crystal	case	method	remark	result
a rearranged form of fluorinated rutile TiO2(110), with terminal F and bridging F, after replacing 5.2 O per nm² by 2 F each	1.15 nm² cell	r2SCAN+rVV10	a rebuilt layer, which a real surface needn't reach; sensitive to the slab's thickness	mean Bader charge before the modification (lifted surface Ti bonded to 3 F of the added atoms) 2.41 e; mean Bader charge after the modification (lifted surface Ti bonded to 3 F of the added atoms) 2.50 e; mean length of the intact back bonds to F before the modification (lifted surface Ti bonded to 3 F of the added atoms) 1.946 Å; mean length of the intact back bonds to F after the modification (lifted surface Ti bonded to 3 F of the added atoms) 2.051 Å
N/RuAl(110) with 4.0 N atoms nm⁻² adsorbed on the originally clean surface	1.00 nm² cell	r2SCAN+rVV10	r2SCAN+rVV10's magnetism here may be an artefact	mean Bader charge before the modification (surface Al bonded to 1 N of the added atoms) 1.72 e; mean Bader charge after the modification (surface Al bonded to 1 N of the added atoms) 2.06 e; mean length of the intact back bonds to Ru before the modification (surface Al bonded to 1 N of the added atoms) 2.574 Å; mean length of the intact back bonds to Ru after the modification (surface Al bonded to 1 N of the added atoms) 2.584 Å
initially bare Si(100), with buckled dimers (p(2×2)), after adsorbing 1.7 H per nm²	1.18 nm² cell	r2SCAN+rVV10	-	mean Bader charge before the modification (surface Si bonded to 1 H of the added atoms) -0.02 e; mean Bader charge after the modification (surface Si bonded to 1 H of the added atoms) 0.72 e; mean length of the intact back bonds to Si before the modification (surface Si bonded to 1 H of the added atoms) 2.352 Å; mean length of the intact back bonds to Si after the modification (surface Si bonded to 1 H of the added atoms) 2.375 Å
α-quartz SiO2(0001) with 9.7 geminal silanols per nm², after adsorbing 5.6 HCl per nm²	1.44 nm² cell	r2SCAN+rVV10	-	mean Bader charge before the modification (surface O bonded to 1 H of the added atoms) -1.47 e; mean Bader charge after the modification (surface O bonded to 1 H of the added atoms) -1.42 e
initially clean m-HfO$_2$(001) with 2.8 HCl/nm² adsorbed (rearranged structure)	1.05 nm² cell	r2SCAN+rVV10	-	mean Bader charge before the modification (surface Hf bonded to 1 Cl of the added atoms) 2.65 e; mean Bader charge after the modification (surface Hf bonded to 1 Cl of the added atoms) 2.68 e; mean length of the intact back bonds to O before the modification (surface Hf bonded to 1 Cl of the added atoms) 2.077 Å; mean length of the intact back bonds to O after the modification (surface Hf bonded to 1 Cl of the added atoms) 2.118 Å
initially bare Cu(111), after adsorbing 1.5 Br per nm²	0.66 nm² cell	r2SCAN+rVV10	-	mean Bader charge before the modification (surface Cu bonded to 1 Br of the added atoms) -0.03 e; mean Bader charge after the modification (surface Cu bonded to 1 Br of the added atoms) 0.10 e; mean length of the intact back bonds to Cu before the modification (surface Cu bonded to 1 Br of the added atoms) 2.513 Å; mean length of the intact back bonds to Cu after the modification (surface Cu bonded to 1 Br of the added atoms) 2.537 Å
HF/a-InGaZnO$_4$ (coverage 12.0 nm⁻², clean starting surface)	1.16 nm² cell	r2SCAN+rVV10	a rebuilt layer, which a real surface needn't reach; one patch of a glass that a learned potential made	mean Bader charge before the modification (surface In bonded to 3 F of the added atoms) 1.88 e; mean Bader charge after the modification (surface In bonded to 3 F of the added atoms) 2.10 e; mean length of the intact back bonds to O before the modification (surface In bonded to 3 F of the added atoms) 2.086 Å; mean length of the intact back bonds to O after the modification (surface In bonded to 3 F of the added atoms) 2.122 Å
fluorinated α-Al$_2$O$_3$ (0001) surface with 15.3 bridging F/nm², after uptake of 1.5 HF/nm²	1.37 nm² cell	r2SCAN+rVV10	a rebuilt layer, which a real surface needn't reach	mean Bader charge before the modification (surface Al bonded to 1 F of the added atoms) 2.60 e; mean Bader charge after the modification (surface Al bonded to 1 F of the added atoms) 2.61 e; mean length of the intact back bonds to F, O before the modification (surface Al bonded to 1 F of the added atoms) 1.900 Å; mean length of the intact back bonds to F, O after the modification (surface Al bonded to 1 F of the added atoms) 1.873 Å
originally adsorbate-free (111) facet of bixbyite Y$_2$O$_3$ after an uptake of 6.2 HF per nm²	1.94 nm² cell	r2SCAN+rVV10	a rebuilt layer, which a real surface needn't reach	mean Bader charge before the modification (surface O bonded to 1 H of the added atoms) -1.46 e; mean Bader charge after the modification (surface O bonded to 1 H of the added atoms) -1.36 e; mean length of the intact back bonds to Y before the modification (surface O bonded to 1 H of the added atoms) 2.204 Å; mean length of the intact back bonds to Y after the modification (surface O bonded to 1 H of the added atoms) 2.452 Å
W(110) surface carrying 10.6 adsorbed oxygen atoms per nm², with no termination before adsorption	0.85 nm² cell	r2SCAN+rVV10	-	mean Bader charge before the modification (surface W bonded to 2 O of the added atoms) -0.07 e; mean Bader charge after the modification (surface W bonded to 2 O of the added atoms) 0.71 e; mean length of the intact back bonds to W before the modification (surface W bonded to 2 O of the added atoms) 2.717 Å; mean length of the intact back bonds to W after the modification (surface W bonded to 2 O of the added atoms) 2.732 Å
reorganized amorphous Ta$_2$O$_5$ surface with OH termination after HF adsorption to a coverage of 0.8 nm⁻²	1.27 nm² cell	r2SCAN+rVV10	one patch of a glass that a learned potential made	mean Bader charge before the modification (surface O bonded to 1 H of the added atoms) -1.17 e; mean Bader charge after the modification (surface O bonded to 1 H of the added atoms) -1.25 e; mean length of the intact back bonds to Ta before the modification (surface O bonded to 1 H of the added atoms) 1.948 Å; mean length of the intact back bonds to Ta after the modification (surface O bonded to 1 H of the added atoms) 2.100 Å
Ni(111) surface carrying 19.2 adsorbed hydrogen atoms per nm², with no termination before adsorption	0.62 nm² cell	r2SCAN+rVV10	-	mean Bader charge before the modification (surface Ni bonded to 3 H of the added atoms) -0.04 e; mean Bader charge after the modification (surface Ni bonded to 3 H of the added atoms) 0.22 e; mean length of the intact back bonds to Ni before the modification (surface Ni bonded to 3 H of the added atoms) 2.446 Å; mean length of the intact back bonds to Ni after the modification (surface Ni bonded to 3 H of the added atoms) 2.460 Å